Calculated properties

We ran r2SCAN+D3(BJ)-ATM on C14H22CuN4 [No. 2] (pressurized to 0.5 GPa) (remark: doubtful: the cell isn't fully relaxed) and found that its magnetic moment per atom is 0.02 μ_B/atom.

We ran hybrid DFT (HSE06) on Mg2MnN3 [No. 2] (-3% strain along the [001] axis, no transverse cell relaxation) and found that its magnetic moment per atom is 0.00 μ_B/atom.

We ran r2SCAN+rVV10 on C15 LaFe2 [No. 227] and found that its magnetic moment per atom is 1.37 μ_B/atom.

We ran DFT (PBEsol) on Cu2CoCrO4 [No. 164] (120° spin spiral) and found that its magnetic moment per atom is 0.00 μ_B/atom.

When Mg2ScCrO6 [No. 12] is calculated with hybrid DFT (HSE06), the magnetic moment per atom is 0.10 μ_B/atom.

When BaFeRhO6 [No. 149] (pressurized to 1.5 GPa) is calculated with PBEsol+SOC (remark: doubtful), the magnetic moment per atom is 0.12 μ_B/atom.

When Ba3RuFe2O9 [No. 164] is calculated with DFT (LDA), the magnetic moment per atom is 0.61 μ_B/atom.

We ran v2-sregTM on Ti3CrN2 [No. 74] and found that its magnetic moment per atom is 0.20 μ_B/atom.